According to DFT-PBEsol, Y2Mn3FeSi4 in P-4m2 (+3% shear strain between [001] and [110]) has a net magnetic moment μ of 0.60 Bohr magnetons per atom.
According to rVV10, CO2 in P4_2/mnm has a lowest optical phonon frequency at Γ (imaginary shown as negative) of 101.1 cm^-1.
According to HLE17, BaYb2NiO5 in Immm (remark: 4f moments left out) has a maximum local spin moment of 1.573 μB.
At the WC level, TiAlTa2O8 in P2 shows an electronic DOS in a window of about ±0.4 eV centered on the Fermi energy of 0.323 states/eV per atom, a spin polarization around the Fermi energy of 54.08 % and a maximum local spin moment of 0.547 μB.
According to PBEsol+DMFT, Ti3InO in Cmcm (at 3 GPa) has a maximum long-time d-shell magnetic moment in the paramagnetic phase of 0.241 μB, a largest instantaneous d-electron local moment of 1.649 μB and a QP mass enhancement of 1.299.
At the rVV10 level, BiIn5S2Te7 in Cm shows a ΔHf of -0.29 eV atom⁻¹.
At the SCAN0 level, SnBr4 in C2/c (at 8 GPa) shows a computed electronic band gap of 4.10 eV.
At the MACE-MPA-0 (machine-learned potential) level, Mg6Zr3Sc5 in Amm2 (Amm2 order with 62% unlike pairs) shows an atomic volume of 23.4 Å³/atom.
At the mBEEF level, B19 MoPt (+3% biaxial strain in the (001) plane) shows an atomic volume of 15.2 Å³/atom.
According to PBEsol+SOC, NiCuCl6 in R-3 has an electronic DOS in a window of about ±0.2 eV centered on the Fermi energy of 1.108 states/eV per atom.
At the SevenNet-0 (machine-learned potential) level, KRuO3 in P2_1/m shows a ΔHf of -1.22 eV atom⁻¹.
According to CAM-B3LYP, Cs2LiCrH6 in P-3m1 (on the lattice of Rb2LiCrH6) has a maximum local spin moment of 2.958 μB.
At the MACE-MPA-0 (machine-learned potential) level, IrPdSi2 in Pmc2_1 (remark: without LO-TO splitting) shows a top zone-centre optical mode of 374 cm^-1.
At the DFT-r2SCAN level, FeGaO4 in I41md (+1.6% biaxial strain in the (001) plane) shows a net magnetic moment μ of 0.00 Bohr magnetons per atom.
According to DFT-PBEsol, MgLa3Ce3Sn in P-4m2 (+3% biaxial strain in the (110) plane) has an atomic volume of 29.6 Å³/atom.
At the DFT-PBEsol level, Ce4IrSeS2 in P2/m shows an electronic DOS in a window of about ±0.2 eV centered on the Fermi energy of 3.069 states/eV per atom, a spin polarization around the Fermi energy of 51.26 % and a maximum local spin moment of 0.487 μB.